formula; symmetry; functional; calculated minimum direct band gap [eV]; calculated E_gap with SO coupling [eV]; calculated smallest direct gap including spin–orbit coupling (SOC) [eV]
ordered SnTe0.25Se0.75; Pm; HSE; 1.20; 0.76; 1.11